Computed values

Mo(110) with half a monolayer of O adsorbed at three-fold hollows in a (2×1) pattern, surface Mo atom (bonded to H, 2 O and 10 Mo, and to As of the adsorbate; 1.0 Å below the adsorbate-free surface's top heavy atom) beside reacted AsH3 (split into AsH (on Mo) and 2 × H (on Mo)), adsorption density 0.89 nm⁻² by r2SCAN+rVV10 (remark: other products may be lower) → molybdenum–hydrogen bond length 2.03 angstrom, shortest Mo–O bond 2.08 angstrom, max. Mo-O bond distance 2.09 angstrom, d_min(Mo–Mo) 2.67 angstrom, longest Mo–Mo bond length 3.20 angstrom, surface–adsorbate Mo–As bond length 2.79 angstrom